DFT results

* triclinic Li2FeV(PO4)2(OH)2 [P-1, no. 2]: r²SCAN+U average QTAIM atomic volume of Li 3.1 Å^3, average QTAIM atomic volume of Fe 7.5 Å^3, average QTAIM atomic volume of V 7.8 Å^3, average QTAIM atomic volume of H 1.7 Å^3, average QTAIM atomic volume of P 2.7 Å^3, average QTAIM atomic volume of O 14.5 Å^3
* Sr3LaBi3 [P213]: r²SCAN+rVV10 average QTAIM atomic volume of Sr 21.7 Å^3, average QTAIM atomic volume of La 27.0 Å^3, average QTAIM atomic volume of Bi 53.6 Å^3
* orthorhombic CoSO4 [Pnma, no. 62]: r²SCAN+U average QTAIM atomic volume of Co 9.6 Å^3, average QTAIM atomic volume of S 3.4 Å^3, average QTAIM atomic volume of O 13.8 Å^3
* hexagonal close-packed Xe: r²SCAN+rVV10 average QTAIM atomic volume of Xe 55.5 Å^3
* Cu6OF11 [P1]: r2SCAN average QTAIM atomic volume of Cu 8.8 Å^3, average QTAIM atomic volume of O 12.3 Å^3, average QTAIM atomic volume of F 12.3 Å^3
* monoclinic Ba2LaIrO6 [C2/m, no. 12]: r2SCAN average QTAIM atomic volume of Ba 23.7 Å^3, average QTAIM atomic volume of La 17.3 Å^3, average QTAIM atomic volume of Ir 11.1 Å^3, average QTAIM atomic volume of O 13.6 Å^3
* Y7FeI12 [R-3]: r²SCAN+rVV10 average QTAIM atomic volume of Y 17.4 Å^3, average QTAIM atomic volume of Fe 33.6 Å^3, average QTAIM atomic volume of I 47.4 Å^3
* Pd2Br6Cl [C2/c]: r²SCAN+rVV10 average QTAIM atomic volume of Pd 15.5 Å^3, average QTAIM atomic volume of Br 31.4 Å^3, average QTAIM atomic volume of Cl 28.3 Å^3
* filled beta-Mn-type Mo3Rh2N: r2SCAN average QTAIM atomic volume of Mo 12.9 Å^3, average QTAIM atomic volume of Rh 15.4 Å^3, average QTAIM atomic volume of N 8.6 Å^3
* cubic Sr2Ca6Ru [Fm-3m, no. 225]: r2SCAN average QTAIM atomic volume of Sr 41.1 Å^3, average QTAIM atomic volume of Ca 35.4 Å^3, average QTAIM atomic volume of Ru 80.1 Å^3
* rhombohedral K3Bi3PuS8 [R-3m, no. 166]: r²SCAN+rVV10 average QTAIM atomic volume of K 21.5 Å^3, average QTAIM atomic volume of Bi 22.1 Å^3, average QTAIM atomic volume of Pu 18.9 Å^3, average QTAIM atomic volume of S 32.9 Å^3
* Th2BeC2 [I4/mmm]: r2SCAN average QTAIM atomic volume of Th 21.7 Å^3, average QTAIM atomic volume of Be 3.9 Å^3, average QTAIM atomic volume of C 19.1 Å^3